First-principles data

crystal	space group	theory	result
Hf2AsTe2	R-3m	r2SCAN+rVV10	minimum Hf–As interatomic distance 2.70 angstrom; minimum Hf–Te interatomic distance 2.87 angstrom
Rb2Sb2Se3S	P1	r2SCAN+rVV10	minimum Sb–S interatomic distance 2.42 angstrom; minimum Sb–Se interatomic distance 2.57 angstrom; minimum Rb–Se interatomic distance 3.35 angstrom; minimum Rb–S interatomic distance 3.36 angstrom
TlCaSeBr	R3m	r2SCAN+rVV10	minimum Ca–Se interatomic distance 2.90 angstrom; minimum Ca–Br interatomic distance 2.96 angstrom; minimum Tl–Se interatomic distance 3.09 angstrom
Ba2AgGa	R3m	r2SCAN+rVV10	minimum Ag–Ga interatomic distance 2.73 angstrom; minimum Ba–Ag interatomic distance 3.43 angstrom; minimum Ba–Ga interatomic distance 3.43 angstrom
VMo2O6	P42/mnm	DFT-r2SCAN	minimum V–O interatomic distance 1.86 angstrom; minimum Mo–O interatomic distance 1.97 angstrom
BiMnVO5	P-1	r2SCAN+U	minimum V–O interatomic distance 1.68 angstrom; minimum Bi–O interatomic distance 2.11 angstrom; minimum Mn–O interatomic distance 2.11 angstrom
AgCuBrCl2	P-1	r2SCAN+rVV10	minimum Cu–Cl interatomic distance 2.27 angstrom; minimum Cu–Br interatomic distance 2.44 angstrom; minimum Ag–Cl interatomic distance 2.69 angstrom
Ti2InN	P63/mmc	DFT-r2SCAN	minimum Ti–N interatomic distance 2.09 angstrom; minimum Ti–In interatomic distance 2.97 angstrom
ZrSiS	P4/nmm	DFT-r2SCAN	distance between nearest silicon atoms 2.51 angstrom; minimum Zr–S interatomic distance 2.66 angstrom
YAM (Y4Al2O9)	-	DFT-r2SCAN	minimum Al–O interatomic distance 1.73 angstrom; minimum Y–O interatomic distance 2.21 angstrom
Bi5Ir2O12	C2/m	DFT-r2SCAN	minimum Ir–O interatomic distance 1.97 angstrom; minimum Bi–O interatomic distance 2.35 angstrom
BiInS3	Pnma	r2SCAN+rVV10	minimum In–S interatomic distance 2.56 angstrom; minimum Bi–S interatomic distance 2.66 angstrom